ZnInGaO$_{4}$ (R3m), Ca incorporated on the Zn sublattice, ordered cell, neutral defect density 1e20 cm⁻³
functional: HSE06 (partly with r²SCAN force constants) + T-matrix and Boltzmann transport
remark: the same calculation in r2SCAN missed its lab check; the real, disordered material conducts heat much less well
lattice thermal conductivity at 300 K (along c): 16.4 W/(m K)

ZnTe (F-43m), Ge on Te's site, charge -2, no free-carrier scattering, 1e20 defects/cm³
functional: r²SCAN + T-matrix and Boltzmann transport
remark: this method missed its lab check on dopants that give free carriers; the change in the bonds probably reaches beyond the atoms calculated
lattice thermal conductivity at 300 K (with only the defect's mass change): 16.9 W/(m K)

zinc-blende GeSi (F-43m), interstitial Cr, ordered model, charge +1, 5 unpaired electrons, no free-carrier scattering
functional: PBEsol (partly with r²SCAN force constants) + T-matrix and Boltzmann transport
remark: the same calculation in r2SCAN missed its lab check on dopants that give free carriers; leaves out scattering by the defect's spin or reorientation; the real, disordered material conducts heat much less well
lattice thermal conductivity at 300 K (1e17 defects/cm³): 109 W/(m K)
lattice thermal conductivity at 300 K (1e18 defects/cm³): 107 W/(m K)
lattice thermal conductivity at 300 K (1e19 defects/cm³): 92.5 W/(m K)
lattice thermal conductivity at 300 K (1e20 defects/cm³): 54.4 W/(m K)
lattice thermal conductivity at 300 K (1e21 defects/cm³): 22.5 W/(m K)

alpha-Ga$_{2}$O$_{3}$, Cl incorporated on the O sublattice, charge state +1, free-carrier scattering neglected, defect concentration 1 × 10²⁰ cm⁻³, directionally averaged
functional: r²SCAN + T-matrix and Boltzmann transport
remark: this method missed its lab check on dopants that give free carriers; the defect's scattering is probably a little low
lattice thermal conductivity at 300 K (with only the defect's force-constant change): 14.9 W/(m K)

4H-SiC, Ta interstitial defect, 4H, q = +3, without phonon-carrier scattering, isotropic average
functional: HSE06 (partly with r²SCAN force constants) + T-matrix and Boltzmann transport
remark: the same calculation in r2SCAN missed its lab check on dopants that give free carriers; the defect's scattering is probably a little low; rough, as it's largely extrapolated to long waves; from a small supercell, whose images affect the defect strongly
lattice thermal conductivity at 300 K (1e21 defects/cm³): 29.9 W/(m K)

c-In$_{2}$O$_{3}$, Si incorporated on the O sublattice, q = +4, Si relaxed off-site to a vacancy–interstitial-like geometry, no electron–phonon scattering, defect density 1e20 cm⁻³
functional: HSE06 (partly with r²SCAN force constants) + T-matrix and Boltzmann transport
remark: the same calculation in r2SCAN missed its lab check on dopants that give free carriers; the defect's scattering is probably a little low
lattice thermal conductivity at 300 K (with only the defect's force-constant change): 6.44 W/(m K)

monoclinic HfO2 (P21/c), Cu on Hf's site, charge -2, 1 unpaired electron, Cu relaxed off the site, no free-carrier scattering, averaged over directions
functional: PBEsol (partly with r²SCAN force constants) + T-matrix and Boltzmann transport
remark: the same calculation in r2SCAN missed its lab check on dopants that give free carriers; the defect's scattering is probably a little low; leaves out scattering by the defect's spin or reorientation; the host's anharmonic force constants fit less well than usual
lattice thermal conductivity at 300 K (1e17 defects/cm³): 13.1 W/(m K)
lattice thermal conductivity at 300 K (1e18 defects/cm³): 13.1 W/(m K)
lattice thermal conductivity at 300 K (1e19 defects/cm³): 12.7 W/(m K)
lattice thermal conductivity at 300 K (1e20 defects/cm³): 10.1 W/(m K)
lattice thermal conductivity at 300 K (1e21 defects/cm³): 5.06 W/(m K)

wurtzite ZnO (P63mc), interstitial B, charge +3, no free-carrier scattering, averaged over directions
functional: HSE06 (partly with r²SCAN force constants) + T-matrix and Boltzmann transport
remark: the same calculation in r2SCAN missed its lab check on dopants that give free carriers; the defect's scattering is probably a little low; rough, as an atom is too loosely held to be harmonic
lattice thermal conductivity at 300 K (1e17 defects/cm³): 53.9 W/(m K)
lattice thermal conductivity at 300 K (1e18 defects/cm³): 51.8 W/(m K)
lattice thermal conductivity at 300 K (1e19 defects/cm³): 40.1 W/(m K)
lattice thermal conductivity at 300 K (1e20 defects/cm³): 18.0 W/(m K)
lattice thermal conductivity at 300 K (1e21 defects/cm³): 5.36 W/(m K)

wurtzite GaN (P63mc), Pb on Ga's site, charge -1, no free-carrier scattering, 1e20 defects/cm³, averaged over directions
functional: r²SCAN + T-matrix and Boltzmann transport
remark: this method missed its lab check on dopants that give free carriers
lattice thermal conductivity at 300 K (with only the defect's mass change): 105 W/(m K)